Within MACE-MPA-0 (machine-learned potential), Co2 Ti1 W1 [P4/mmm, no. 123] is found to have a lowest optical-branch frequency at the BZ center (negative for an imaginary mode) of 122.8 1/cm.
Co1 Pt3 Si8 Ti4 [Pm, no. 6] was studied in PET-OMat-S (machine-learned potential), where its lowest optical-branch frequency at the BZ center (negative for an imaginary mode) equals 60.29 1/cm.
ordered Mg0.25Zn0.75O [Cm, no. 8] (+2.4% biaxial strain in the (100) plane, other dimensions held) was studied in MACE-MPA-0 (machine-learned potential), where its lowest optical-branch frequency at the BZ center (negative for an imaginary mode) equals 97.27 1/cm.
Within PBEsol+D3, CdZnSe2 [R3m] (+3% biaxial strain in the (0001) plane) is found to have a lowest optical-branch frequency at the BZ center (negative for an imaginary mode) of 42.14 1/cm.